First-principles data

At the r2SCAN with spin–orbit coupling level, electrons in BaTa2N4 (Cc) shows a peak thermoelectric power factor per relaxation time at 300 K of 13 ×10¹⁰ W/(m K² s), a peak thermoelectric power factor per relaxation time at 600 K of 24 ×10¹⁰ W/(m K² s) and a peak thermoelectric power factor per relaxation time at 900 K of 29 ×10¹⁰ W/(m K² s).
At the r2SCAN+U level, SrNi2V2O8 (I41cd) shows a mean Sr on-site force constant of 70 N/m, a mean Ni on-site force constant of 195 N/m, a mean V on-site force constant of 778 N/m and a mean O on-site force constant of 239 N/m.
At the r2SCAN+rVV10 level, CdHg4Te5 (#156) shows a formation enthalpy of -0.22 eV atom⁻¹.
At the r2SCAN with spin–orbit coupling level, SrSnTe2 (P4/mmm) (remark: The undoped crystal's own electrons and holes change the coefficient by 10 μV/K or more up to 10¹⁸ per cm³ at 600 K and up to 10¹⁹ at 900 K, and the second set's often at heavier doping and lower temperature too. Those values hang on the gap, and on giving electrons and holes the same relaxation time. r2SCAN usually makes a gap too narrow. HSE06 gives these bands a gap of 0.50 eV) shows a ratio of a-axis electrical conductivity to relaxation time at 300 K without doping of 0.0014 ×10¹⁸ per Ω m s, a ratio of a-axis electrical conductivity to relaxation time at 600 K without doping of 0.11 ×10¹⁸ per Ω m s, a ratio of a-axis electrical conductivity to relaxation time at 900 K without doping of 0.72 ×10¹⁸ per Ω m s, an intrinsic c-axis conductivity normalised by the relaxation time τ at 300 K of 0.0011 ×10¹⁸ per Ω m s, an intrinsic c-axis conductivity normalised by the relaxation time τ at 600 K of 0.076 ×10¹⁸ per Ω m s and an intrinsic c-axis conductivity normalised by the relaxation time τ at 900 K of 0.47 ×10¹⁸ per Ω m s.
According to r2SCAN, Al2Cu2SeS3 (#5) has a maximum phonon wavenumber of 483 1/cm, a highest LO phonon frequency at Γ of 483 1/cm, a ⟨ωph⟩ of 235 1/cm, a first-moment Debye temperature of 451 K, a maximum phonon gap width Δω_max of 60 1/cm and an energy of zero-point lattice vibrations of 43.7 meV/atom.
At the r2SCAN+U and HSE06 level, VZrCa2O6 (#14) shows a static dielectric constant κ of 62.4.
According to r2SCAN with spin–orbit coupling, holes in cubic YNaK2F6 (remark: The holes are so heavy that they may hop rather than move in bands, which the calculation assumes) has a thermopower at 900 K for a doping level of 1e+18 cm⁻³ of 907 μV/K, a thermopower at 900 K for a doping level of 1e+19 cm⁻³ of 709 μV/K, a thermopower at 900 K for a doping level of 1e+20 cm⁻³ of 510 μV/K and a thermopower at 900 K for a doping level of 1e+21 cm⁻³ of 312 μV/K.
At the HSE06 level, NbNdNaKO5 (#129) shows a high-frequency dielectric constant of 3.20, a real part of the refractive index of 1.79, a birefringence magnitude of 0.048, a reflectance in the transparent region below the gap of 0.080 and an electronic dipole polarizability of 13.7 Å³ per formula unit.
According to r2SCAN, Sn3O4 (Pbam) (at 300 K) has a median vg of heat-carrying phonons along the κ_max direction of 2.4 km/s and a median lifetime of heat-carrying phonons along the direction of highest thermal conductivity of 12 ps.
At the r2SCAN level, Sc2S3 (#15) (600 K) shows a lattice heat conductivity of 2.6 W m-1 K-1, a lattice contribution to thermal conductivity in the isotopically pure limit of 2.6 W m-1 K-1, a phonon thermal conductivity κph in grains of size 100 nm of 2.0 W m-1 K-1, a phonon thermal diffusivity Dph of 1.4 mm²/s, a CV of 1.89 MJ/(m³ K) and a Cv-weighted anharmonic phonon linewidth as % of frequency of 3.8.
According to r2SCAN+rVV10, B2S2O9 (#5) (300 K) has an a-axis κph within one 100 nm crystallite of 12 W m-1 K-1, a b-axis lattice thermal conductivity of a single 100 nm grain of 13 W m-1 K-1 and a c-axis κph within one 100 nm crystallite of 2.3 W m-1 K-1.
At the r2SCAN with spin–orbit coupling level, holes in Bi2Ba2S5 (#12) (remark: The undoped crystal's own electrons and holes change the coefficient by 10 μV/K or more up to 10¹⁸ per cm³ at 900 K, and the second set's often at heavier doping and lower temperature too. Those values hang on the gap, and on giving electrons and holes the same relaxation time. r2SCAN usually makes a gap too narrow. HSE06 gives these bands a gap of 1.28 eV) shows a thermopower at 900 K for a doping level of 1e+18 cm⁻³ of 640 μV/K, a thermopower at 900 K for a doping level of 1e+19 cm⁻³ of 519 μV/K, a thermopower at 900 K for a doping level of 1e+20 cm⁻³ of 327 μV/K and a thermopower at 900 K for a doping level of 1e+21 cm⁻³ of 154 μV/K.